We ran DFT (r2SCAN) on a Ga atom (bonded to 4 O; 3.11 Å from the defect) at interstitial H (charge -1; as H on metal; nearest metals Ga at 1.6 Å, Ga at 1.7 Å, Ga at 2.8 Å, Ga at 3.0 Å and Ga at 3.1 Å) in amorphous Ga-Zn oxide (Ga:Zn = 5:1) (remark: not checked against measurements; a learned potential made the glass; usually not the lowest form at this charge; without the cell's charged background, about 0.2 eV higher per unit of positive charge; with the core hole its sign may differ) and found that its Ga 1s binding energy shift in the initial-state approximation, relative to the Ga mean in the pristine film is -0.13 eV and its initial-state Ga 1s core-level binding energy shift relative to the same atom in the defect-free structure is -0.18 eV.
When a Ga atom (bonded to 5 O; 3.79 Å from the defect) at an O vacancy (charge +2; the missing O was bonded to 4 In; nearest metals In at 2.2 Å, In at 2.4 Å, In at 2.5 Å, In at 2.5 Å and In at 3.0 Å) in amorphous multicomponent oxide with In, Ga and Zn cations in a mole ratio of 3:2:1 is calculated with DFT (r2SCAN) (remark: not checked against measurements; a learned potential made the glass; without the cell's charged background, about 0.2 eV higher per unit of positive charge; with the core hole its sign may differ), the Ga 1s binding energy shift in the initial-state approximation, relative to the Ga mean in the pristine film is -0.21 eV and the initial-state Ga 1s core-level binding energy shift relative to the same atom in the defect-free structure is -0.03 eV.
When a Ga atom (bonded to 4 O; to 5 O without the defect; 3.05 Å from the defect) at interstitial H (charge -1; as a hydroxyl; nearest metals In at 2.5 Å, In at 2.5 Å, In at 2.5 Å, Ga at 2.9 Å and Ga at 3.1 Å) in a-In-Ga-O (cation ratio In:Ga = 1:2) is calculated with DFT (r2SCAN) (remark: not checked against measurements; a learned potential made the glass; metals trap two of the electrons, and in HSE06 such forms are almost never as stable as charge +1; includes a lasting rearrangement of the glass; without the cell's charged background, about 0.2 eV higher per unit of positive charge; with the core hole its sign may differ), the Ga 1s binding energy shift in the initial-state approximation, relative to the Ga mean in the pristine film is 0.26 eV and the initial-state Ga 1s core-level binding energy shift relative to the same atom in the defect-free structure is -0.05 eV.
We ran DFT (r2SCAN) on a Ga atom (bonded to 4 O; 3.28 Å from the defect) at interstitial H (charge +1; as a hydroxyl; nearest metals Ga at 2.4 Å, Zn at 2.4 Å, Ga at 2.6 Å, Ga at 3.1 Å and Ga at 3.3 Å) in a-Ga-Zn-O (cation ratio Ga:Zn = 2:1) (remark: not checked against measurements; a learned potential made the glass; without the cell's charged background, about 0.2 eV higher per unit of positive charge; with the core hole its sign may differ) and found that its Ga 1s binding energy shift in the initial-state approximation, relative to the Ga mean in the pristine film is 0.05 eV and its initial-state Ga 1s core-level binding energy shift relative to the same atom in the defect-free structure is 0.01 eV.
When a Ga atom (with a share of the trapped electrons; neighbours O at 1.89 and 1.96 Å; H at 1.64 Å; nearest metal Ga at 2.49 Å; 1.23 Å from the defect) at an O vacancy holding one H (charge -1; as H on metal; the missing O was bonded to 2 Ga and 1 Zn; nearest metals Ga at 1.2 Å, Ga at 1.8 Å, Zn at 2.1 Å, Ga at 3.4 Å and Ga at 3.7 Å) in a-Ga-Zn-O (cation ratio Ga:Zn = 1:1) is calculated with DFT (r2SCAN) (remark: not checked against measurements; a learned potential made the glass; metals trap two of the electrons; without the cell's charged background, about 0.2 eV higher per unit of positive charge; with the core hole its sign may differ), the Ga 1s binding energy shift in the initial-state approximation, relative to the Ga mean in the pristine film is 0.32 eV and the initial-state Ga 1s core-level binding energy shift relative to the same atom in the defect-free structure is 0.11 eV.